| Formula | Space group | System | Theory | Result | expt. |
|---|---|---|---|---|---|
| 1T-zirconium(IV) sulfide | P-3m1, no. 164 | - | vdW-DF-cx | calculated smallest direct band-gap energy Eg,dir 1.46 eV | - |
| rock-salt strontium sulphide | Fm-3m, no. 225 | r2SCAN+rVV10 optimized structure | LC-ωPBE | calculated Eg 8.3 eV | band gap = 4.1 eV (298 K) |